Computed values

We ran DFT (r2SCAN) on rhombohedral Co3Mn4 (space group R-3, No. 148) and found that its shear modulus is 104 GPa and its Young's modulus is 259 GPa.
When trigonal BHfSn (space group P-3m1, No. 164) is calculated with DFT (r2SCAN), the shear modulus is 77 GPa and the Young's modulus is 191 GPa.
When RhTe2 (space group Pa-3) is calculated with DFT (r2SCAN), the shear modulus is 55 GPa and the Young's modulus is 140 GPa.
When CaCu3V4O12 (space group Im-3) is calculated with DFT (r2SCAN), the shear modulus is 124 GPa and the Young's modulus is 317 GPa.
We ran r2SCAN+U on monoclinic Ge3Mg3O12V2 (space group C2/m, No. 12) and found that its shear modulus is 93 GPa and its Young's modulus is 237 GPa.
When tetragonal BaGa2Te4 (space group I422, No. 97) is calculated with r2SCAN+rVV10, the shear modulus is 17 GPa and the Young's modulus is 41 GPa.
We ran r2SCAN+U on CrGeSbO6 (space group P42nm) and found that its shear modulus is 128 GPa and its Young's modulus is 324 GPa.
We ran r2SCAN+rVV10 on hexagonal InTe (space group P6_3/mmc, No. 194) and found that its shear modulus is 14 GPa and its Young's modulus is 34 GPa.
We ran DFT (r2SCAN) on tetragonal Ir4Re (space group I4/m, No. 87) and found that its shear modulus is 235 GPa and its Young's modulus is 584 GPa.
We ran DFT (r2SCAN) on AcPd4Au (space group Cmmm) and found that its shear modulus is 45 GPa and its Young's modulus is 122 GPa.
When AcP (space group Fm-3m) is calculated with DFT (r2SCAN), the shear modulus is 44 GPa and the Young's modulus is 110 GPa.
When cubic In3MgTe4 (space group Pm-3m, No. 221) is calculated with r2SCAN+rVV10, the shear modulus is 22 GPa and the Young's modulus is 57 GPa.
We ran DFT (r2SCAN) on monoclinic Mg6O36TcV11 (space group Cm, No. 8) and found that its shear modulus is 45 GPa and its Young's modulus is 112 GPa.
When Rb2Sr2GeNb2O10 (space group P4/mmm) is calculated with DFT (r2SCAN), the shear modulus is 57 GPa and the Young's modulus is 143 GPa.
We ran r2SCAN+rVV10 on orthorhombic B2Br24Cl6F8GaRb31 (space group Cmm2, No. 35) and found that its shear modulus is 7 GPa and its Young's modulus is 19 GPa.
We ran DFT (r2SCAN) on tetragonal Ba5In4Se3 (space group I4/mmm, No. 139) and found that its shear modulus is 20 GPa and its Young's modulus is 50 GPa.